First-principles data

Compound & Space group & System & Theory & Result \\
\hline
Sr6Sc2Al4O15 (001) & C2 & terminated by a half layer of Sr, with O beneath & r²SCAN & mean surface energy 1.19 J/m²; filled surface states above valence top 0.60 eV; mean tensile surface stress averaged over directions -0.5 N/m \\
Ca3Ir4Si4 (100) & I-43m & terminated by 2 Ir, with 2 Si beneath and, on the other side, terminated by 3 Ca, with 2 Ir beneath & r²SCAN & mean surface energy 1.65 J/m²; mean tensile surface stress averaged over directions 0.5 N/m \\
Rb3Au7 (010) & Cmmm & terminated by 2 Au, with Rb beneath and, on the other side, Rb-terminated, with 2 Au beneath & r²SCAN & mean surface energy 0.51 J/m²; mean tensile surface stress averaged over directions 0.7 N/m \\
SmOs4B4 (110) & P42/n & Sm-terminated, with B beneath and, on the other side, B-terminated, with Os beneath & r²SCAN & mean surface energy 2.35 J/m²; mean tensile surface stress averaged over directions -0.5 N/m \\
ThCr2Si2-type HoIr2Si2 (001) & - & Ho-terminated, with Si beneath and, on the other side, Si-terminated, with 2 Ir beneath & r²SCAN & mean surface energy 1.72 J/m²; mean tensile surface stress averaged over directions 0.1 N/m \\
Sc3Rh5B2 & P4/mbm & (100) surface, ending in ScRh over Rh and, on the other side, ending in Rh over B & r²SCAN & mean surface energy 2.30 J/m²; mean tensile surface stress averaged over directions 1.8 N/m \\
BaMgInAl2 & Imm2 & (011) surface, ending in half a plane of Ba over Al and, on the other side, ending in half a plane of Ba over Mg & r²SCAN & mean surface energy 0.84 J/m²; mean tensile surface stress averaged over directions 0.9 N/m \\
Bi2GaO5 (100) & C2/c & O-terminated, with Bi beneath & r²SCAN & mean surface energy 0.58 J/m²; mean tensile surface stress averaged over directions 0.7 N/m \\
TbV4Fe8 & I4/mmm & (100) surface, ending in V over Fe and, on the other side, ending in TbV2Fe2 over V & r²SCAN & mean surface energy 2.31 J/m²; mean tensile surface stress averaged over directions 0.1 N/m \\
Ca2Rh4ZnGa3 (101) & P-4m2 & terminated by a half layer of Ca, with RhGa beneath and, on the other side, terminated by a half layer of Ca, with RhZn beneath & r²SCAN & mean surface energy 1.38 J/m²; mean tensile surface stress averaged over directions 1.0 N/m \\
Y2PdCuAl4 (100) & Amm2 & YCu-terminated, with Al beneath and, on the other side, Al-terminated, with Al and YPd beneath & r²SCAN & mean surface energy 1.63 J/m²; mean tensile surface stress averaged over directions 0.5 N/m \\
NdPt2B (10-10) & P6222 & terminated by a half layer of Pt, with NdB beneath and, on the other side, terminated by a half layer of Pt, with Pt beneath & r²SCAN & mean surface energy 1.61 J/m²; mean tensile surface stress averaged over directions 1.3 N/m \\